{"formula": "N₂H₄ adsorbed on Mo(110) with a precoverage of 2.7 N(CH₃)₂ nm⁻²", "case": "1.12 nm² cell", "xc": "rev-vdW-DF2", "d_min(N–Mo), adsorbate N to surface Mo [angstrom]": 2.29, "N–H bond length in the adsorbate [angstrom]": 1.03, "internal N-N bond length of the adsorbate [angstrom]": 1.46}